DFT results

An O atom (bonded to 1 In, 1 Ga and 1 Zn; 3.83 Å from the defect) at an O vacancy holding one H (charge -1; as H on metal; the missing O was bonded to 3 In and 1 Zn; nearest metals Zn at 1.7 Å, In at 2.1 Å, In at 2.4 Å, In at 2.5 Å and In at 3.5 Å) in a-In–Ga–Zn–O with cation ratio In:Ga:Zn = 3:1:2 was studied in HSE06 on r2SCAN geometries (remark: such values missed their lab check; a learned potential made the glass; it may ionize in a larger cell; metals trap two of the electrons, and in HSE06 such forms are almost never as stable as charge +1; the sign means little, as η is near 1), where its ¹⁷O quadrupolar coupling constant C_Q equals 5.17 MHz.

Within r2SCAN with semicore states, an O atom (bonded to 1 In, 1 Ga and 1 Zn at 1.84 to 2.07 Å) in amorphous InGaZnO4 (cooled at 270 K/ps) (defect-free, quenched sample 2) (remark: such values missed their lab check; a learned potential made the glass) is found to have a ¹⁷O quadrupolar coupling constant C_Q of 3.21 MHz.

An O atom (bonded to 1 Ga and 3 Zn; 3.93 Å from the defect) at interstitial H (charge +1; as a hydroxyl; nearest metals Ga at 2.4 Å, Zn at 2.4 Å, Zn at 2.6 Å, Ga at 3.2 Å and Zn at 3.4 Å) in a-In–Ga–Zn–O with cation ratio In:Ga:Zn = 1:3:6 was studied in HSE06 on r2SCAN geometries (remark: such values missed their lab check; a learned potential made the glass), where its ¹⁷O quadrupolar coupling constant C_Q equals -2.50 MHz.

Within r2SCAN meta-GGA, an O atom (bonded to 1 In, 1 Ga and 1 Zn; 3.61 Å from the defect) at an O vacancy (charge +2; the missing O was bonded to 2 In, 1 Ga and 1 Zn; nearest metals In at 2.1 Å, Ga at 2.2 Å, Zn at 2.5 Å, Zn at 3.6 Å and In at 3.6 Å) in a-In–Ga–Zn–O with cation ratio In:Ga:Zn = 1:3:2 (remark: such values missed their lab check; a learned potential made the glass) is found to have a ¹⁷O quadrupolar coupling constant C_Q of 4.45 MHz and a quadrupole asymmetry parameter η of 0.48.

Within LAK on r2SCAN geometries, an O atom (bonded to 3 In and 1 Zn; 3.62 Å from the defect) at interstitial H (charge +1; as a hydroxyl; nearest metals Ga at 2.5 Å, In at 2.7 Å, Ga at 2.8 Å, Zn at 2.8 Å and In at 2.9 Å) in amorphous In-Ga-Zn oxide (In:Ga:Zn = 2:2:1) (remark: such values missed their lab check; a learned potential made the glass) is found to have a ¹⁷O quadrupolar coupling constant C_Q of -2.49 MHz.

An O atom (bonded to 1 In and 2 Ga; 3.84 Å from the defect) at interstitial H (charge +1; as a hydroxyl; nearest metals In at 2.5 Å, Ga at 2.5 Å, In at 2.6 Å, Ga at 3.0 Å and Ga at 3.0 Å) in a-In–Ga–Zn–O with cation ratio In:Ga:Zn = 1:2:1 was studied in HSE06 on r2SCAN geometries (remark: such values missed their lab check; a learned potential made the glass; includes a lasting rearrangement of the glass), where its ¹⁷O quadrupolar coupling constant C_Q equals 4.89 MHz.

Within HSE06 on r2SCAN geometries, an O atom (bonded to 1 In and 3 Zn; 2.83 Å from the defect) at interstitial H (charge -1; as H on metal; nearest metals In at 1.8 Å, Zn at 2.1 Å, In at 2.6 Å, Zn at 2.8 Å and In at 3.0 Å) in a-In–Ga–Zn–O with cation ratio In:Ga:Zn = 4:1:1 (remark: such values missed their lab check; a learned potential made the glass; usually not the lowest form at this charge) is found to have a ¹⁷O quadrupolar coupling constant C_Q of -1.60 MHz.

An O atom (bonded to 1 In and 3 Zn; 3.85 Å from the defect) at an O vacancy holding two H (charge +2; as one H on metal and a hydroxyl; the missing O was bonded to 2 In and 2 Zn; nearest metals Zn at 2.0 Å, In at 2.1 Å, In at 2.6 Å, Zn at 3.0 Å and Zn at 3.0 Å) in amorphous oxide of In and Zn in the atomic ratio 1:2 was studied in r2SCAN meta-GGA (remark: such values missed their lab check; a learned potential made the glass), where its ¹⁷O quadrupolar coupling constant C_Q equals 3.13 MHz and its quadrupole asymmetry parameter η equals 0.46.

An O atom (bonded to 3 In and 1 Zn at 2.01 to 2.64 Å) in amorphous In-Ga-Zn oxide (In:Ga:Zn = 1:1:2) (defect-free, quenched sample 5) was studied in r2SCAN meta-GGA (remark: such values missed their lab check; a learned potential made the glass), where its ¹⁷O quadrupolar coupling constant C_Q equals -2.59 MHz and its quadrupole asymmetry parameter η equals 0.76.

Within HSE06 on r2SCAN geometries, an O atom (bonded to 4 In at 2.12 to 2.25 Å) in a-In2O3 (defect-free, quenched sample 1) (remark: such values missed their lab check; a learned potential made the glass) is found to have a ¹⁷O quadrupolar coupling constant C_Q of -2.58 MHz.

An O atom (bonded to 3 Ga; 3.06 Å from the defect) at an O vacancy holding one H (charge +1; as H on metal; the missing O was bonded to 3 Ga; nearest metals Ga at 1.9 Å, Ga at 2.1 Å, Ga at 2.3 Å, In at 3.0 Å and Ga at 3.4 Å) in amorphous oxide of In and Ga in the atomic ratio 1:5 was studied in LAK on r2SCAN geometries (remark: such values missed their lab check; a learned potential made the glass), where its ¹⁷O quadrupolar coupling constant C_Q equals 7.05 MHz.

Within r2SCAN with semicore states, an O atom (bonded to 1 Ga and 3 Zn at 1.84 to 2.09 Å) in amorphous oxide of Ga and Zn in the atomic ratio 1:2 (defect-free, quenched sample 1) (remark: such values missed their lab check; a learned potential made the glass; the sign means little, as η is near 1) is found to have a ¹⁷O quadrupolar coupling constant C_Q of -2.73 MHz.

An O atom (bonded to 1 In and 2 Ga at 1.85 to 2.08 Å) (the lower in coupling of 2 such) in a-In–Ga–Zn–O with cation ratio In:Ga:Zn = 1:4:1 (defect-free, quenched sample 2) was studied in r2SCAN meta-GGA (remark: such values missed their lab check; a learned potential made the glass), where its ¹⁷O quadrupolar coupling constant C_Q equals 5.86 MHz and its quadrupole asymmetry parameter η equals 0.46.

An O atom (bonded to 1 In, 2 Ga and 1 Zn; to 2 In and 2 Ga without the defect; 3.55 Å from the defect) at interstitial H (charge -1; as a hydroxyl; nearest metals Ga at 2.4 Å, Ga at 2.7 Å, In at 2.7 Å, Ga at 2.8 Å and Ga at 3.1 Å) in a-In–Ga–Zn–O with cation ratio In:Ga:Zn = 2:1:1 was studied in HSE06 on r2SCAN geometries (remark: such values missed their lab check; a learned potential made the glass; the structure isn't a minimum in HSE06; it may ionize in a larger cell; metals trap two of the electrons, and in HSE06 such forms are almost never as stable as charge +1; the sign means little, as η is near 1), where its ¹⁷O quadrupolar coupling constant C_Q equals 3.88 MHz.

An O atom (bonded to 2 In and 2 Ga; to 1 In, 1 Ga and 1 Zn without the defect; 2.94 Å from the defect) at an O vacancy holding one H (charge -1; as H on metal; the missing O was bonded to 2 In, 1 Ga and 1 Zn; nearest metals In at 1.5 Å, In at 1.8 Å, In at 2.6 Å, In at 2.8 Å and Ga at 3.4 Å) in a-In–Ga–Zn–O with cation ratio In:Ga:Zn = 2:3:1 was studied in r2SCAN meta-GGA (remark: such values missed their lab check; a learned potential made the glass; metals trap two of the electrons, and in HSE06 such forms are almost never as stable as charge +1), where its ¹⁷O quadrupolar coupling constant C_Q equals 3.66 MHz and its quadrupole asymmetry parameter η equals 0.27.

An O atom (bonded to 2 In and 1 Ga at 1.85 to 2.18 Å) in amorphous In-Ga-Zn oxide (In:Ga:Zn = 10:1:1) (defect-free, quenched sample 2) was studied in r2SCAN meta-GGA (remark: such values missed their lab check; a learned potential made the glass), where its ¹⁷O quadrupolar coupling constant C_Q equals 2.61 MHz and its quadrupole asymmetry parameter η equals 0.79.

Within LAK on r2SCAN geometries, an O atom (bonded to 2 In and 1 Ga; to 2 In, 1 Ga and 1 Zn without the defect; 2.47 Å from the defect) at an O vacancy holding one H (charge -1; as H on metal; the missing O was bonded to 3 In and 1 Ga; nearest metals Ga at 2.0 Å, In at 2.3 Å, In at 2.3 Å, In at 2.8 Å and Zn at 3.5 Å) in a-In–Ga–Zn–O with cation ratio In:Ga:Zn = 3:2:1 (remark: such values missed their lab check; a learned potential made the glass; it may ionize in a larger cell; metals trap two of the electrons, and in HSE06 such forms are almost never as stable as charge +1; includes a lasting rearrangement of the glass) is found to have a ¹⁷O quadrupolar coupling constant C_Q of 4.69 MHz.

An O atom (bonded to 4 Zn at 1.93 to 2.07 Å) in amorphous Ga-Zn oxide (Ga:Zn = 1:5) (defect-free, quenched sample 2) was studied in HSE06 on r2SCAN geometries (remark: such values missed their lab check; a learned potential made the glass), where its ¹⁷O quadrupolar coupling constant C_Q equals -3.34 MHz.

Within r2SCAN meta-GGA, an O atom (bonded to 3 In and 1 Zn; 3.53 Å from the defect) at interstitial H (charge -1; as a hydroxyl; nearest metals In at 2.2 Å, Zn at 2.4 Å, Zn at 2.5 Å, In at 2.5 Å and In at 2.9 Å) in a-In–Ga–Zn–O with cation ratio In:Ga:Zn = 5:1:6 (remark: such values missed their lab check; a learned potential made the glass; metals trap two of the electrons, and in HSE06 such forms are almost never as stable as charge +1; includes a lasting rearrangement of the glass) is found to have a ¹⁷O quadrupolar coupling constant C_Q of 3.20 MHz and a quadrupole asymmetry parameter η of 0.89.

Within LAK on r2SCAN geometries, an O atom (bonded to 3 In and 1 Zn; 2.75 Å from the defect) at an O vacancy (charge 0; the missing O was bonded to 1 In, 1 Ga and 1 Zn; nearest metals Ga at 1.6 Å, Zn at 1.6 Å, In at 2.0 Å, In at 3.5 Å and Ga at 3.6 Å) in amorphous In-Ga-Zn oxide (In:Ga:Zn = 2:1:2) (remark: such values missed their lab check; a learned potential made the glass) is found to have a ¹⁷O quadrupolar coupling constant C_Q of 2.04 MHz.

Within r2SCAN meta-GGA, an O atom (bonded to 1 Ga and 3 Zn; to 2 Ga and 2 Zn without the defect; 2.61 Å from the defect) at an O vacancy (charge 0; the missing O was bonded to 1 In, 1 Ga and 2 Zn; nearest metals Ga at 1.7 Å, In at 1.9 Å, Zn at 2.0 Å, Zn at 2.6 Å and Ga at 2.8 Å) in amorphous In-Ga-Zn oxide (In:Ga:Zn = 2:1:3) (remark: such values missed their lab check; a learned potential made the glass; it may ionize in a larger cell) is found to have a ¹⁷O quadrupolar coupling constant C_Q of -1.70 MHz and a quadrupole asymmetry parameter η of 0.68.

Within LAK on r2SCAN geometries, an O atom (neighbours Ga at 1.85 Å (which has 4 O), Zn at 1.94 Å (4 O), Zn at 2.09 Å (4 O), Zn at 2.14 Å (2 O); 2.93 Å from the defect) at an O vacancy (charge 0; the missing O was bonded to 1 Ga and 2 Zn; nearest metals Zn at 1.3 Å, Ga at 1.8 Å, Zn at 2.8 Å, Ga at 3.0 Å and Zn at 3.1 Å) in amorphous oxide of Ga and Zn in the atomic ratio 2:1 (remark: such values missed their lab check; a learned potential made the glass; includes a lasting rearrangement of the glass) is found to have a ¹⁷O quadrupolar coupling constant C_Q of -4.57 MHz and a quadrupole asymmetry parameter η of 0.07.

Within r2SCAN meta-GGA, an O atom (bonded to 3 Ga; 3.10 Å from the defect) at an O vacancy (charge +2; the missing O was bonded to 1 In and 2 Ga; nearest metals Ga at 1.7 Å, Ga at 1.9 Å, In at 2.2 Å, In at 3.2 Å and Ga at 3.5 Å) in amorphous oxide of In and Ga in the atomic ratio 1:2 (remark: such values missed their lab check; a learned potential made the glass) is found to have a ¹⁷O quadrupolar coupling constant C_Q of 5.82 MHz and a quadrupole asymmetry parameter η of 0.41.

An O atom (bonded to 2 In and 2 Zn; 2.77 Å from the defect) at an O vacancy (charge 0; the missing O was bonded to 2 In and 1 Ga; nearest metals Ga at 1.4 Å, In at 1.8 Å, In at 2.3 Å, Zn at 2.7 Å and Zn at 3.4 Å) in a-In–Ga–Zn–O with cation ratio In:Ga:Zn = 4:2:3 was studied in r2SCAN meta-GGA (remark: such values missed their lab check; a learned potential made the glass), where its ¹⁷O quadrupolar coupling constant C_Q equals 2.25 MHz and its quadrupole asymmetry parameter η equals 0.82.

Within HSE06 on r2SCAN geometries, an O atom (bonded to 2 Ga and 1 Zn; 3.84 Å from the defect) at interstitial H (charge +1; as a hydroxyl; nearest metals Ga at 2.5 Å, Ga at 2.5 Å, Zn at 2.5 Å, Zn at 2.5 Å and Ga at 2.6 Å) in amorphous oxide of Ga and Zn in the atomic ratio 5:1 (remark: such values missed their lab check; a learned potential made the glass; includes a lasting rearrangement of the glass) is found to have a ¹⁷O quadrupolar coupling constant C_Q of 5.03 MHz.

Within r2SCAN meta-GGA, an O atom (bonded to 4 Zn; 2.95 Å from the defect) at an O vacancy holding one H (charge +1; as H on metal; the missing O was bonded to 4 Zn; nearest metals Zn at 2.0 Å, Zn at 2.1 Å, Zn at 2.2 Å, Zn at 2.6 Å and Zn at 3.6 Å) in amorphous oxide of In and Zn in the atomic ratio 1:5 (remark: such values missed their lab check; a learned potential made the glass; includes a lasting rearrangement of the glass) is found to have a ¹⁷O quadrupolar coupling constant C_Q of -2.03 MHz and a quadrupole asymmetry parameter η of 0.57.

An O atom (bonded to 3 In and 1 Ga at 1.93 to 2.29 Å) (the lower in coupling of 2 such) in amorphous oxide of In and Ga in the atomic ratio 2:1 (defect-free, quenched sample 2) was studied in HSE06 on r2SCAN geometries (remark: such values missed their lab check; a learned potential made the glass), where its ¹⁷O quadrupolar coupling constant C_Q equals 1.45 MHz.

Within r2SCAN meta-GGA, an O atom (bonded to 1 In and 3 Zn at 1.96 to 2.14 Å) in amorphous oxide of In and Zn in the atomic ratio 1:3 (defect-free, quenched sample 2) (remark: such values missed their lab check; a learned potential made the glass) is found to have a ¹⁷O quadrupolar coupling constant C_Q of -1.35 MHz and a quadrupole asymmetry parameter η of 0.81.

Within LAK on r2SCAN geometries, an O atom (bonded to 2 In and 1 Ga at 1.79 to 2.11 Å) in amorphous oxide of In and Ga in the atomic ratio 1:1 (defect-free, quenched sample 2) (remark: such values missed their lab check; a learned potential made the glass) is found to have a ¹⁷O quadrupolar coupling constant C_Q of 3.93 MHz.

An O atom (bonded to 2 In and 2 Zn; 3.02 Å from the defect) at interstitial H (charge -1; as a hydroxyl; nearest metals Zn at 2.4 Å, Zn at 2.4 Å, Ga at 3.1 Å, In at 3.4 Å and Ga at 3.4 Å) in a-In–Ga–Zn–O with cation ratio In:Ga:Zn = 1:1:4 was studied in r2SCAN meta-GGA (remark: such values missed their lab check; a learned potential made the glass; metals trap two of the electrons, and in HSE06 such forms are almost never as stable as charge +1), where its ¹⁷O quadrupolar coupling constant C_Q equals -3.06 MHz and its quadrupole asymmetry parameter η equals 0.71.